Calculated properties

PBEsol+DMFT gives the titanium zirconium nitride TiZr₂N₃ (P6₃/mmc, No. 194) a computed band gap of 0.00 eV.
DD-r2SCANH predicts that Rb3Br2Cl (Cmcm) has a computed smallest direct gap of 7.667 eV.